{"compound": "atomic B on the Ni-terminated δ-Ni2Si(100) surface", "system": "axes b < a < c, 1.9 B atoms/nm², most stable site", "method": "RPBE on rescaled rev-vdW-DF2 geometries", "remark": "the same calculation in rev-vdW-DF2 missed its lab check on pure metals; the clean slab may be magnetic", "binding energy of B to the surface with respect to gaseous BH3 minus 3/2 H2 (negative when exothermic) [eV]": -0.22}
{"compound": "silicon atom adsorbed on the (100) surface of copper", "system": "1.7 Si/nm², most stable site", "method": "BEEF-vdW on rescaled rev-vdW-DF2 geometries", "remark": "the same calculation in rev-vdW-DF2 missed its lab check on pure metals", "adsorption energy of Si from solid Si, negative for exothermic adsorption [eV]": 0.24}
{"compound": "atomic B on the Si-terminated hexagonal MoSi2(10-11) surface", "system": "1.4 B/nm², most stable site", "method": "BEEF-vdW on rescaled rev-vdW-DF2 geometries", "remark": "the same calculation in rev-vdW-DF2 missed its lab check on pure metals", "binding energy of B to the surface with respect to gaseous BH3 minus 3/2 H2 (negative when exothermic) [eV]": -0.76}
{"compound": "atomic Si on the stepped Ru(10-15) surface", "system": "1.0 Si atoms/nm², most stable site", "method": "RPBE on rescaled rev-vdW-DF2 geometries", "remark": "the same calculation in rev-vdW-DF2 missed its lab check on pure metals", "adsorption energy of Si from solid Si, negative for exothermic adsorption [eV]": -1.92}
{"compound": "clean (110) face of InAs", "system": "reaction GaCl(g) → GaCl* (adsorption of a growth species), A = 1.57 nm² per surface cell", "method": "rev-vdW-DF2//r²SCAN+rVV10", "remark": "not checked against measurements", "adsorption energy E(surface + adsorbate) − E(surface) − E(free adsorbate) [eV]": -1.12}
{"compound": "fluorine atom adsorbed on the (100) surface of iridium", "system": "1.7 F/nm², most stable site", "method": "r²SCAN+rVV10 on rescaled rev-vdW-DF2 geometries", "remark": "the same calculation in rev-vdW-DF2 missed its lab check on pure metals; the real surface reconstructs, unlike this one", "energy of HF(g) → adsorbed F + ½ H2(g), negative if exothermic [eV]": -0.19}
{"compound": "B adatoms on the stepped Rh(211) surface", "system": "1.4 B/nm², most stable site", "method": "rev-vdW-DF2", "remark": "this method missed its lab check on pure metals", "binding energy of B to the surface with respect to gaseous BH3 minus 3/2 H2 (negative when exothermic) [eV]": -2.12}
{"compound": "one H2 molecule on free-standing graphene with a trivacancy", "method": "rev-vdW-DF2 on r²SCAN+rVV10 geometries", "remark": "r2SCAN+rVV10 missed its lab check on the few such cases measured; the molecule can also react with the sheet", "physisorption binding energy E_b (negative for a bound state) [eV]": -0.057}
{"compound": "GaP(110) (clean surface)", "system": "reaction P2(g) → P2* (adsorption of a growth species), in-plane supercell area of 1.25 nm²", "method": "rev-vdW-DF2//r²SCAN+rVV10", "remark": "not checked against measurements", "adsorption energy (negative = exothermic) [eV]": -1.15}
{"compound": "InP(110) (clean surface)", "system": "reaction As4(g) → As4* (adsorption of a growth species), in-plane supercell area of 1.47 nm²", "method": "RPBE//r²SCAN+rVV10", "remark": "not checked against measurements", "adsorption energy (negative = exothermic) [eV]": 0.12}